Calculated properties

compound, system, theory, remark, ¹⁷O quadrupolar coupling constant C_Q [MHz]
amorphous In-Ga-Zn-O (In:Ga:Zn = 2:3:1), "O atom (bonded to 2 Ga and 1 Zn; to 2 In and 1 Ga without the defect; 1.74 Å from the defect) at an O vacancy holding one H (charge +1; as H on metal; the missing O was bonded to 2 Ga and 1 Zn; nearest metals Ga at 1.7 Å, Ga at 1.7 Å, Zn at 2.6 Å, Ga at 3.5 Å and Zn at 3.5 Å)", LAK on r2SCAN geometries, such values missed their lab check; a learned potential made the glass; includes a lasting rearrangement of the glass, 4.32
amorphous In-Ga-Zn oxide (In:Ga:Zn = 2:1:3), "O atom (bonded to 2 In and 2 Zn at 1.88 to 2.35 Å), defect-free, quenched sample 4", r2SCAN with semicore states, such values missed their lab check; a learned potential made the glass, 2.38